Computed values

Task: estimate the MS0 result for cubic Sc$_{2}$PdCu (Fm$\bar{3}$m).
Answer: N(E) within ~0.4 eV of E$_{F}$ 0.633 states/eV per atom

Task: estimate the PBEsol+DMFT result for Ga$_{\mathrm{Zn}}$ in tetragonal ZnNi$_{2}$Se$_{4}$ (I4$_{1}$/amd) (1 out of 4).
Answer: maximum dynamically screened moment of a d shell in the paramagnetic state 0.283 μB and largest unscreened (instantaneous) d-shell local moment 1.123 μB

Task: estimate the mBEEF result for hexagonal CaCuSb (P6$_{3}$/mmc) (remark: doubtful: the average over energy may be far from the value at the Fermi level itself, and can even change the other way).
Answer: N(E) within ~0.4 eV of E$_{F}$ 0.164 states/eV per atom

Q: What does PET-OMAD-S (machine-learned potential) give for the (010) surface of LaIrAl (Pnma) (6.4 Å film)?
A: The surface energy σ is 1.24 J/m^2.

Q: What does BEEF-vdW give for a 2D form of monoclinic BiSb$_{2}$GaSe$_{6}$ (Cm) (3 monolayers) (remark: doubtful)?
A: The conduction band minimum below the vacuum level is 5.21 eV.

Q: What does DFT-PBEsol give for the (10-10) surface of LaIrSb (P-62m) (6.5 Å film)?
A: The surface energy σ is 1.04 J/m^2.

Task: estimate the SCAN0 result for neutral V$_{\mathrm{Mn}}$ in trigonal Ba$_{3}$Mn$_{2}$WO$_{9}$ (P$\bar{3}$m1) (30 atoms/cell).
Answer: total spin magnetic moment of the cell 9 μB and largest on-site spin moment 3.008 μB

Task: estimate the DFT-PBEsol result for Ag substituting for Fe in FeCo8Ni (Pm) (1 in 4).
Answer: lattice parameter along the a axis 2.468 angstrom, unit-cell parameter b 4.001 angstrom, lattice parameter c 10.80 angstrom, mean dopant-site bond length (CN = 12) 2.532 angstrom and ΔV$_{atom}$/V$_{atom}$ 1.523 %

Q: What does MACE-MPA-0 (machine-learned potential) give for orthorhombic Cu$_{2}$GeSe$_{3}$ (Cmc2$_{1}$)?
A: The Hill-averaged shear modulus G$_{H}$ is 20.16 GPa, the modulus of elasticity (Hill average) is 53.86 GPa, the largest normal-mode wavenumber at the simulation cell's Brillouin-zone center is 239.4 cm^-1, the Hill-averaged Poisson ratio is 0.336, the polycrystalline longitudinal elastic wave velocity v$_{l}$ is 3.874 km/s and the speed of sound (shear waves, polycrystal) is 1.927 km/s.
In the lab, Cu2GeSe3 (Imm2) shows a transverse speed of sound of 2.41 km/s (298 K, ultrasonic). In the lab, Cu2GeSe3 (high-temperature cubic, F-43m) shows a longitudinal speed of sound of 4.02 km/s (polycrystal, ultrasonic).

Task: estimate the DFT (LDA) result for neutral W$_{\mathrm{Nb}}$ in rhombohedral Nb$_{3}$W (R$\bar{3}$m) (32 atoms/cell).
Answer: N(E) within ~0.4 eV of E$_{F}$ 1.105 states/eV per atom

Task: estimate the DFT-r2SCAN result for a neutral Ge-on-Ir antisite in IrGeSe (P-1) (36-atom cell).
Answer: average displacement of first-nearest-neighbor atoms away from the defect site 0.102 angstrom and largest displacement magnitude among host-lattice atoms 0.161 angstrom

Q: What does DFT-r2SCAN give for orthorhombic SrZnGa$_{2}$(0 1 0) (Cmcm) (10.6 Å thin film) (remark: doubtful)?
A: The N(E) within ~0.2 eV of E$_{F}$ is 0.327 states/eV per atom.

Q: What does LDA+U give for the (100) surface of UCuPO (P4/nmm) (3.7 Å film)?
A: The calculated electronic band gap is 0.00 eV.

Q: What does HISS give for tetragonal CaCo$_{2}$P$_{2}$(1 0 0) (P4/nmm) (7.7 Å thin film)?
A: The calculated electronic band gap is 0.00 eV.

Q: What does r2SCAN+SOC give for the (100) surface of PdAg3 (Pmmn) (7.0 Å film)?
A: The calculated electronic band gap is 0.00 eV.

Q: What does DFT-PBEsol give for Nb$_{\mathrm{Zr}}$ (16-fold site) in monoclinic Zr$_{2}$CoGa (P2$_{1}$/m) (1 out of 16)?
A: The substitution energy E$_{sub}$ is 0.63 eV.

Task: estimate the optB88-vdW result for monoclinic MnAlTe$_{4}$ (P2/m).
Answer: N(E) within ~0.2 eV of E$_{F}$ 0.503 states/eV per atom, spin polarization near the Fermi level 18.13 % and largest on-site spin moment 3.085 μB

Task: estimate the DFT-r2SCAN result for a neutral Ge-on-Ni antisite in PdNiGe (P4/nmm) (24-atom cell, from the pure elements).
Answer: ΔE$_{f}$ 3.13 eV

Task: estimate the DFT-PBEsol result for trigonal Hf$_{2}$S (P$\bar{3}$m1).
Answer: N(E) within ~0.2 eV of E$_{F}$ 0.281 states/eV per atom and average electron speed at the Fermi level 4.942 10⁵ m/s

Task: estimate the HISS result for Pd$_{\mathrm{Cu}}$ in cubic Cu$_{3}$AsS$_{4}$ (P$\bar{4}$3m) (16.7% Pd-doped).
Answer: N(E) within ~0.4 eV of E$_{F}$ 0.156 states/eV per atom

Task: estimate the DFT-HSE06 result for tetragonal Mo$_{5}$Pt$_{4}$(1 1 0) (I4/mmm) (11.8 Å thin film).
Answer: work function Φ 4.51 eV

Task: estimate the DFT-HSE06 result for tetragonal TiVC (I$\bar{4}$m2) (remark: doubtful: it includes the strain energy of another functional's geometry).
Answer: formation energy from the elements -0.62 eV atom⁻¹

Task: estimate the DFT-r2SCAN result for HfTaSi (P4/nmm).
Answer: calculated electronic band gap 0.00 eV

Task: estimate the vdW-DF3-opt1 result for monoclinic Zr$_{2}$Te(1 0 0) (C2/m) (22.8 Å thin film).
Answer: N(E) within ~0.2 eV of E$_{F}$ 0.940 states/eV per atom